DFT results

- orthorhombic lead(II) zirconate, Cu interstitial (Cu_{i}): DFT-HSE06 (remark: a lower state may be missing; the carriers may be the host's own; this method missed its lab check on levels) E_ZPL (electron capture, initial charge +2) 2.42 eV, reorganization energy for electron capture by the q = +2 defect 1.58 eV, mean energy of the phonons coupled to electron capture by a center of charge +2 51 meV, lower-bound estimate of the Huang–Rhys parameter S for electron trapping in charge state +2 30.9, classical nonradiative multiphonon (NMP) barrier for electron capture in charge state +2 0.11 eV, PL band maximum ħω_max for radiative capture of a CBM electron in charge state +2 0.84 eV
- ferroelectric lithium metatantalate, substitutional Ni impurity at the Li site (NiLi): DD-RSH-CAM (remark: this method missed its lab check on levels) E_ZPL (electron capture, initial charge +2) 4.93 eV, reorganization energy for electron capture by the q = +2 defect 1.14 eV, mean energy of the phonons coupled to electron capture by a center of charge +2 76 meV, lower-bound estimate of the Huang–Rhys parameter S for electron trapping in charge state +2 15.0, classical nonradiative multiphonon (NMP) barrier for electron capture in charge state +2 3.15 eV, PL band maximum ħω_max for radiative capture of a CBM electron in charge state +2 3.79 eV
- ceria (ceric oxide), Pt interstitial (Pt_{i}): r²SCAN with HSE06 band edges (remark: a lower state may be missing; an unsure finite-size correction) zero-phonon line energy E_ZPL for capture of a hole by the defect with charge +3 1.82 eV, relaxation energy E_rel (hole capture, initial charge +3) 1.18 eV, mean phonon energy ħω for hole capture at q = +3 36 meV, lower-bound Huang-Rhys factor for capture of a hole by the defect with charge +3 33.0, classical barrier ΔEb for non-radiative hole capture in the +3 charge state 0.09 eV, photoluminescence linewidth at 300 K for recombination of a valence-band hole with the defect in charge state +3 0.63 eV
- zinc-blende aluminium arsenide (space group F-43m, no. 216), substitutional Mo impurity at the Al site (MoAl): DD-RSH-CAM zero-phonon line energy E_ZPL for capture of a hole by the defect with charge 0 1.15 eV, relaxation energy E_rel (hole capture, initial charge 0) 0.27 eV, mean phonon energy ħω for hole capture at q = 0 33 meV, lower-bound Huang-Rhys factor for capture of a hole by the defect with charge 0 8.3, classical barrier ΔEb for non-radiative hole capture in the 0 charge state 0.71 eV, peak emission energy Eem for hole capture at charge 0 (if radiative) 0.88 eV